compound	space group	method	remark	polycrystalline longitudinal sound velocity [km/s]	polycrystalline transverse sound velocity [km/s]	Debye temperature from elastic constants [K]
Ni5Ge	C2/m, No. 12	DFT (PBEsol)	-	5.868	2.849	431.9
Fe3Co3Pt2	Fmmm	HSE06 hybrid DFT	doubtful: it relaxed to a cell whose proportions differ from the given one's by over 8%	4.744	2.454	345.1
VMnRuCo	F-43m, No. 216	PET-OMat-S (machine-learned potential)	-	6.186	3.135	448.2
A15 Nb3Rh	-	MACE-MPA-0 (machine-learned potential)	-	5.698	2.904	374.5